Calculated properties

RbFe2O3(OH) (space group Ama2) by GGA-PBE -> formation enthalpy -1.35 eV per atom
La3YO6 (space group P3m1) by r²SCAN -> formation enthalpy -3.71 eV per atom
LaGaGe (space group P3m1) by r²SCAN -> formation enthalpy -0.86 eV per atom
CsSb(PO4)2 (space group P-3) by r2SCAN+rVV10 -> formation enthalpy -2.23 eV per atom
Si3B4O12 (space group R3) by r²SCAN -> formation enthalpy -2.70 eV per atom
EuB2O4 (space group Aea2) by r²SCAN -> formation enthalpy -2.86 eV per atom
Ba4Mn2Nb2O11 (space group C2/m) by r2SCAN+U -> formation enthalpy -2.98 eV per atom
C5H7S2Cl (space group C2/c) by r2SCAN+D4 -> formation enthalpy -0.12 eV per atom
LiCuP2O6 (space group C2/c) by r²SCAN -> formation enthalpy -2.06 eV per atom
ThTaN3 (space group Pnma) by r2SCAN+rVV10 -> formation enthalpy -1.78 eV per atom
K2MgZnP2 (space group P-4m2) by HSEsol -> formation enthalpy -0.62 eV per atom
Hf3GeO8 (space group I-42m) by HSE -> formation enthalpy -3.15 eV per atom